First-principles data

Ta₄Pd₃Te₁₆ (space group No. 12), r2SCAN-relaxed structure, b < c < a by LAK + Boltzmann transport with a constant mean free path (remark: the same calculation in r2SCAN missed its lab check; without dispersion, so weakly bound layers or chains may lie too far apart; the mean Hall coefficient's sign depends on the scattering that is assumed; may not be converged; so anisotropic that a polycrystal's value can lie far from the mean) → ordinary Hall effect (OHE) coefficient averaged over orientations at 295 K (weak field, negative for electrons) 6.68 ×10⁻¹⁰ m³/C